DFT results

Ir₄Si₅(001) with a Fe₄N(100) overlayer by r2SCAN+rVV10 => work of separation 4.09 J/m², shortest distance across 2.19 Å, contact potential 0.142 eV
NaBr(100)/Pb₂OClF(010) interface by r2SCAN+rVV10 with HSE06 band edges => valence offset (film less substrate) 0.0456 eV, conduction offset (film less substrate) 2.05 eV
Sc₃Ni₂Si₃ (scandium nickel silicide) [Cmcm] by r2SCAN meta-GGA => density 4.47 g/cm³, energy above competing phases -3 meV/atom, cohesive energy 5.33 eV/atom, states at Fermi level 0.31 per eV per atom
RbSmO₂(0001)/K₃Bi(0001) interface by r2SCAN+rVV10 with HSE06 band edges (remark: 4f levels left out) => valence offset (film less substrate) -2.97 eV, conduction offset (film less substrate) 1.74 eV
La₂GeI₂(0001)/hexagonal ZnS(0001)A [4H polytype] interface by r2SCAN+rVV10 with HSE06 band edges => valence offset (film less substrate) 2.16 eV, conduction offset (film less substrate) -0.644 eV
β-Ga2O3/β-Al0.75Ga1.25O3 on β-Al0.75Ga1.25O3(010) by a dielectric-dependent hybrid with spin–orbit coupling => electron barrier from the first layer into the second 0.800 eV, calculated first layer's gap 5.20 eV, calculated second layer's gap 5.97 eV
BaO₂(001)/Si(110) interface, fit 4 by r2SCAN+rVV10 with HSE06 band edges => valence offset (film less substrate) -0.478 eV, conduction offset (film less substrate) 2.26 eV
Cu₂ZnGeS₄(001) with a BaAg₅(112̄1) overlayer by r2SCAN+rVV10 (remark: this method failed a lab check: work of separation) => work of separation 1.12 J/m²